* trigonal AgHfMgB3 (space group P-3m1): PBEsol resistivity at 300 K of a square wire 8 nm wide 22.2 μΩ cm